SH/H-terminated Ge(100)-(2×1) (one of each per dimer, all SH on the same side of the dimer row), band of the skeletal bend at Mo bonded to Cl, two O and S (one mode per cell) at the reacting site after the step S-H* + MoO2Cl2 → S-MoO2Cl* + HCl, cell area 1.3 nm²
functional: PBEsol
remark: not checked against measurements; the product may have lower forms
IR band intensity per simulation cell (electric field along the surface normal): 0.4 km/mol

amorphous SiO2 surface with 4.1 OH groups per nm², band of the Si-O stretch of O bonded to Hf and Si (mixed with the antisymmetric Hf-O stretch of O bonded to Hf and Si; Si-O stretch of OH bonded to Si; the lower in wavenumber of 2 such; one mode per cell) at the reacting site after the step O-H* + O-HfI3* → (O)2HfI2* + HI (earlier: HfI4 binds at O-H and loses I as HI), cell area 1.5 nm²
functional: PBEsol
remark: not checked against measurements; one small patch, and a learned potential made the glass; the product may have lower forms; rough, from few k-points
in-plane IR intensity per cell (x + y): 780 km/mol

hydrogen-terminated silicon (100)-(2×1) with one hydrogen atom at each end of every dimer, band of the Si-H stretch of SiH bonded to three Si (5 modes per cell) at the reacting site before the step Si-H* + Ir(acac)3 → Si-Ir(acac)2* + Hacac, cell area 1.2 nm²
functional: rev-vdW-DF2
remark: not checked against measurements
IR band intensity per simulation cell (electric field along the surface normal): 86 km/mol

(0001)-oriented β-Si3N4 with 6.0 NH2 and 6.0 NH surface species per nm², band of the antisymmetric deformation of CH3 bonded to C (mixed with the scissor of CH2 bonded to C and N; 2 modes per cell) at the reacting site after the step N-Hf(NH2)(NEtMe)2* + NH3 → N-Hf(NH2)2(NEtMe)* + HNEtMe (earlier: Hf(NEtMe)4 binds at N-H and loses NEtMe as HNEtMe, then NH3 replaces the grafted group's NEtMe with NH2, releasing HNEtMe), cell area 1.5 nm²
functional: PBEsol
remark: not checked against measurements; the product may have lower forms
IR band intensity per simulation cell (electric field along the surface normal): 4.7 km/mol

amorphous InGaZnO4 surface with 6.9 OH groups per nm², band of the O-H stretch of OH bonded to In and Zr (mixed with the O-H stretch of OH bonded to Ga; one mode per cell) at the reacting site after the step O-ZrCl3* + H2O → O-ZrCl2(OH)* + HCl (earlier: ZrCl4 binds at O-H and loses Cl as HCl), cell area 1.2 nm²
functional: PBEsol
remark: not checked against measurements; one small patch, and a learned potential made the glass; other bonds also changed, which the equation doesn't show; the product may have lower forms
IR band intensity per simulation cell (electric field along the surface normal): 0.0 km/mol